First-principles data

formula & case & functional & remark & energy difference between polarization states (up minus down) [J/m^2] \\
\hline
short-circuited TiN(111)/Al0.67Sc0.33N(0001)/TiN(111) capacitor with a wurtzite film and Ti-terminated electrodes & 8 cation planes thick, ordered alloy with zigzag chains of the rarer cation, rock-salt TiN strained to fit the film, single domain, with Ga in place of all the outermost cations at its top interface & r2SCAN+rVV10 & not checked against measurements; the electrode is strained by up to 5.6%; an interface reacted & -1.41 \\